Computed values

Calculations on an isolated neutral Fe–Ir atom pair (lowest state found, E(AB) − E(A) − E(B)) with scalar-relativistic MP2 (remark: not checked against measurements; lacks spin-orbit coupling, which matters here; far from CCSD(T), as second order isn't enough) yield an interatomic potential at 1.3 Å of 24.76 eV, an interatomic potential at 1.4 Å of 12.33 eV and an interatomic potential at 1.5 Å of 5.403 eV.
With scalar-relativistic r²SCAN, we obtain for an isolated neutral K–Kr atom pair (lowest state found, E(AB) − E(A) − E(B)) (remark: not checked against measurements) an interatomic potential at 0.25 Å of 7549.0 eV, an interatomic potential at 0.3 Å of 4927.7 eV, an interatomic potential at 0.35 Å of 3411.6 eV, an interatomic potential at 0.4 Å of 2460.9 eV, an interatomic potential at 0.45 Å of 1763.6 eV and an interatomic potential at 0.5 Å of 1278.8 eV.
With scalar-relativistic ωB97M-V, we obtain for an isolated neutral Ca–Sn atom pair (lowest state found, E(AB) − E(A) − E(B)) (remark: not checked against measurements) an interatomic potential at 0.6 Å of 1015.6 eV, an interatomic potential at 0.7 Å of 594.1 eV, an interatomic potential at 0.8 Å of 366.9 eV, an interatomic potential at 0.9 Å of 239.2 eV, an interatomic potential at 1 Å of 161.6 eV and an interatomic potential at 1.1 Å of 111.4 eV.
Calculations on an isolated neutral Au–Hg atom pair (lowest state found, E(AB) − E(A) − E(B)) with scalar-relativistic CCSD(T) (remark: not checked against measurements) yield an interatomic potential at 1.5 Å of 45.99 eV, an interatomic potential at 1.6 Å of 29.63 eV, an interatomic potential at 1.8 Å of 11.69 eV, an interatomic potential at 2 Å of 4.012 eV, an interatomic potential at 2.2 Å of 0.906 eV and an interatomic potential at 2.4 Å of -0.206 eV.